compound; symmetry; theory; result; measured
monoclinic Ga2Se3; -; HSE; computed band gap 2.1 eV; band gap 1.96 eV (β, 300 K, indirect, electroabsorption)
MgHf3N4; Pm-3m, No. 221; G0W0@r²SCAN; "lifetime of electrons at 2 eV by G0W0 9.2 fs; inelastic mean free path of electrons at 2 eV by G0W0 7.1 nm; inelastic mean free path of electrons at 5 eV by G0W0 1.5 nm; lifetime of holes at 2 eV by G0W0 6.0 fs; inelastic mean free path of holes at 2 eV by G0W0 4.9 nm"; -